OH-terminated amorphous SiO₂ (4.1 OH nm⁻²), band of the antisymmetric Si-H stretch of SiH3 bonded to O (one mode per cell) at the reacting site before the step O-H* + O-SiH3* → (O)2SiH2* + H2 (earlier: SiH3(NiPr2) binds at O-H and loses NiPr2 as HNiPr2), 1.5 nm² cell by rev-vdW-DF2 (remark: one small patch, and a learned potential made the glass) → mean length of the bonds involved in the stretch 1.487 Å
otherwise hydrogen-terminated Si(110) surface, band of the Si-H stretch of SiH bonded to three Si (one mode per cell) at the reacting site after the step Si2H6(g) → Si2H5* + H* (at two bonded surface atoms (bare Si and bare Si)), 1.3 nm² cell by DFT (PBEsol) (remark: the product may have lower forms) → mean length of the bonds involved in the stretch 1.510 Å